DFT results

HSE06 on r2SCAN geometries gives a Ga atom (bonded to 4 O; 2.22 Å from the defect) at interstitial H (charge -1; as a hydroxyl; nearest metals Ga at 2.2 Å, Ga at 2.3 Å, Ga at 2.6 Å, Zn at 2.7 Å and Ga at 2.8 Å) in amorphous InGaZnO4 generated with a cooling rate of 270 K/ps (remark: such values missed their lab check; a learned potential made the glass; metals trap two of the electrons, and in HSE06 such forms are almost never as stable as charge +1; includes a lasting rearrangement of the glass) a ⁷¹Ga NMR quadrupolar coupling parameter C_Q of 10.5 MHz.